DFT results

crystal, system, method, remark, result
monoclinic HfO2(001) on amorphous SiO2, Hf atom (bonded to 5 O at 1.95 to 2.12 Å; 2.1 Å from the defect's centre; 1.7 Å into the monoclinic HfO2 from the interface) at an O vacancy (charge +2; 0.8 Å into the monoclinic HfO2 from the interface) in a stack, PBEsol ΔSCF on HSE06 geometries, atoms' shifts narrowly missed their lab check; one small model of the interface; the frozen core made Hf's shifts 21% too large in test molecules, final-state (screening) contribution to the Hf 4f binding-energy shift with respect to the mean peak position inside the monoclinic HfO₂ without the defect 0.09 eV
reaction Si2H6* → 2 SiH3* on Rh(211) precovered with 1.7 hfac per nm², "1.78 nm² cell, hfac: hexafluoroacetylacetonate", rev-vdW-DF2, "this method missed its lab check on clean surfaces' barriers; the layer has a lower arrangement that the search missed; the layer rearranges into a higher form than its reference, and a lower one may exist; the search may have missed a lower arrangement of the layer; the path may rise further; only an estimate, as no saddle converged", "apparent activation barrier, referenced to the gas-phase reactant -0.08 eV"
clean Co(0001), "ordered monolayer of the carboxylic acid C7HF5O2 (R-COOH → RCOO* + ½ H2, R = pentafluorophenyl), packing density 3.81 molecules/nm², 2 per supercell", optB88-vdW on rev-vdW-DF2 geometries, not checked against measurements; uncertain by about 0.2 μB, change in the ferromagnetic slab's spin magnetic moment on monolayer formation -0.1 μB per molecule
InP (F-43m) with F on 3.12% of the P sites (6.1×10²⁰ cm⁻³), "periodic array of neutral dopants, at the undoped r2SCAN+rVV10 lattice, site symmetry mm2, no spin-orbit coupling", LAK on r²SCAN geometries, "not checked against measurements; another form is close in energy, and other methods may prefer it; other states lie between the host-like edges", theoretical eigenvalue gap between occupied and empty bands of the doped system on the k-mesh used 1.702 eV
Si(110) covered with hydrogen except at the reacting site, "band of the bend of SiH bonded to Ge and two Si (2 modes per cell) beside the reacting site before the step PH3(g) → PH2* + H* (at two bonded surface atoms (bare Ge and bare Ge)), 1.3 nm² per periodic cell", DFT-PBEsol, not checked against measurements, absolute IR intensity A per cell (E-field perpendicular to the surface) 1.1 km/mol
fluorinated wurtzite ZnO (101̄0) surface with an F coverage of 11.9 nm⁻², "ligand transfer F* + Sn(CH3)4 → CH3* + SnF(CH3)3, which hands CH3 to a top Zn atom (originally bonded to 4 F and 1 O), 1.34 nm² slab cell", r²SCAN+rVV10, "this method missed its lab check on barriers; a more strongly bound state lies off this path; the surface is metastable, as it has a lower form", "Ea,overall (largest rise from any state to a later one, incl. desorption) 1.01 eV"
polar o-phase (Pca21) ZrO₂ (011) film with 4 layers of metal ions and vacuum on both sides, "c as the polar axis, uptake of 3 H₂O per surface plus transfer of 1 H⁺ from the positive to the negative surface, cell area 38 Å²", LDA on r²SCAN+rVV10 geometries, not checked against measurements; some molecules are loosely bound and turn easily; sensitive to the arrangement of H, E_vac(P+ face) − E_vac(P− face) -0.79 eV
amorphous ternary oxide containing indium and zinc in a mole ratio of 1 to 2, "Zn atom (neighbours O at 1.89, 2.01, 2.02 and 2.03 Å; nearest metal Zn at 2.72 Å; 2.65 Å from the defect) at an O vacancy (charge +2; the missing O was bonded to 1 In and 3 Zn; nearest metals Zn at 1.9 Å, Zn at 2.3 Å, In at 2.3 Å, Zn at 2.6 Å and Zn at 2.9 Å)", LAK on r²SCAN geometries, such values missed their lab check; a learned potential made the glass, C_Q (e²qQ/h) of ⁶⁷Zn 32.7 MHz; asymmetry parameter of the nuclear quadrupole interaction 0.44
tetragonal SrTiO₃, "Pt-for-Ti substitution (Pt_Ti), charge +1, spin 1/2, about C1 symmetry, nucleus: Ti with 6 O at 1.84 to 2.07 Å, 3.98 Å from the atom with the most spin", DD-PBE0 on HSE06 geometries, hardly checked against measurements for such a metal; some of the distortion may be the host's own, A_iso(⁴⁷Ti) 0.62 MHz; ⁴⁷Ti anisotropic hyperfine coupling b (A∥ = a + 2b) 0.03 MHz
amorphous Ga-Zn oxide (Ga:Zn = 1:1), "O atom (neighbours Ga at 1.81 Å (which has 4 O), Zn at 1.87 Å (3 O), Zn at 1.93 Å (4 O); 3.08 Å from the defect) at an O vacancy (charge +2; the missing O was bonded to 3 Ga; nearest metals Ga at 1.8 Å, Ga at 2.2 Å, Ga at 2.5 Å, Zn at 2.9 Å and Zn at 3.8 Å)", r²SCAN with a full core hole, such values missed their lab check; a learned potential made the glass; includes a lasting rearrangement of the glass, O K-edge XAS onset shift vs. the same atom in the defect-free structure 0.00 eV; change in oxygen K-edge X-ray absorption centroid energy from that of the same atom without the defect 0.13 eV
Al₂O₃/4H-SiC(0001), Si atom (bonded to 4 C at 1.87 to 1.94 Å; 3.0 Å from the defect's centre; 3.4 Å into the 4H-SiC from the interface at the Si face (0001) of 4H-SiC) at interstitial H (charge +1; 4.6 Å into the 4H-SiC from the interface at the Si face (0001) of 4H-SiC) in a stack, PBEsol ΔSCF on HSE06 geometries, atoms' shifts narrowly missed their lab check; one small model of the interface; the frozen core made Si's shifts 12% too large in test molecules, "Si 2p core-level shift relative to the mean binding energy inside defect-free 4H-SiC 0.83 eV; initial-state Si 2p CLS vs. the mean line of the defect-free 4H-SiC interior 0.80 eV; screening contribution to the Si 2p binding-energy shift, referenced to the average peak position inside the 4H-SiC without the defect 0.03 eV"
gas-phase oxidative addition of CH₄ to CoCl₂ to form CoH(CH₃)Cl₂, -, ωB97X-D3(BJ), "spin-contaminated; a species has a lower, rearranged form", molar reaction entropy ΔrS at T = 298 K and p = 1 bar -119.5 J/(mol K); zero-point vibrational energy contribution to the heat of reaction -3.5 kJ mol⁻¹